- aminated m-HfO2(001) (3.8 bridging NH2/nm², 3.8 bridging OH/nm²), etch step *Hf + *NH2 + HF(g) → *Hf-F + NH3(g) (HF turning NH2 into NH3), 1.06 nm² slab cell: r2SCAN+rVV10 (remark: the surface is metastable, as it has a lower form) length of the new Hf-F bond in the product 1.97 Å